Simulation summary

* Be6CdHgTe8 (F-43m): HSE06 formation energy from the elements -0.4 eV/atom
* Ca2MgZnN (P4/mmm): LDA formation energy from the elements -0.7 eV/atom
* MnRhNiAl (Pmmm): rMS-RPBEl (remark: doubtful: it includes the strain energy of another functional's geometry) formation energy from the elements -0.6 eV/atom
* Sr4MgS5 (I4/mmm): PBEsol formation energy from the elements -2.0 eV/atom
* CoTiN2 (P3m1): PET-OMat-S (machine-learned potential) formation energy from the elements -0.7 eV/atom
* AlTi2BiO6 (I4mm): PBEsol (remark: doubtful) formation energy from the elements -2.5 eV/atom
* La4PtSeS2 (Imma), Imma order with 46% unlike pairs: r2SCAN formation energy from the elements -2.1 eV/atom
* Sr6CTeCl6 (P4/mmm): SevenNet-0 (machine-learned potential) formation energy from the elements -1.8 eV/atom
* PdTeBr (C2/m): r2SCAN+rVV10 formation energy from the elements -0.5 eV/atom
* ZrNbSe2Te2 (P3m1): rVV10 formation energy from the elements -0.8 eV/atom
* In3GaAl3P7 (R3m): BEEF-vdW (remark: doubtful: it includes the strain energy of another functional's geometry) formation energy from the elements -0.4 eV/atom
* MgZnCu2N (P4/mmm): HSE06 (remark: doubtful: it includes the strain energy of another functional's geometry) formation energy from the elements 0.3 eV/atom
* NaScSe2 (P3m1): HSE06 formation energy from the elements -1.7 eV/atom
* HfNi4Au (F-43m): PBEsol formation energy from the elements -0.5 eV/atom
* cubic perovskite SrVO3: LDA (remark: doubtful: it includes the strain energy of another functional's geometry) formation energy from the elements -3.2 eV/atom
* CoPd3 (Cmmm): HSE06 (remark: doubtful: it includes the strain energy of another functional's geometry) formation energy from the elements -0.3 eV/atom